Computed values

amorphous InGaZnO4 quenched at 270 K/ps, Ga atom (bonded to 5 O; 2.44 Å from the defect) at interstitial H (charge +1; as a hydroxyl; nearest metals Ga at 2.4 Å, Zn at 2.5 Å, Zn at 2.6 Å, In at 2.9 Å and Zn at 2.9 Å) | r2SCAN (remark: not checked against measurements; a learned potential made the glass; includes a lasting rearrangement of the glass; without the cell's charged background, about 0.2 eV higher per unit of positive charge; with the core hole its sign may differ) | initial-state gallium 1s core-electron binding energy minus its mean value in the film without defects -0.08 eV | defect-induced initial-state shift in the Ga 1s binding energy of the same atom -0.04 eV
OH-terminated amorphous SiO2 (4.1 OH nm⁻²), C atom (in a molecule with no bond to the surface; bonded to 3 H and C; one of 4 alike) of intact adsorbed SiH2(NEt2)2, θ = 0.69 nm⁻² | r2SCAN+rVV10 (remark: one small patch, and a learned potential made the glass; the surface is metastable, as it has a lower form) | r(C-H) 1.09 angstrom | length of the C–C bond 1.52 angstrom | vertical offset Δz from the highest non-H atom of the pre-adsorption surface 1.7 angstrom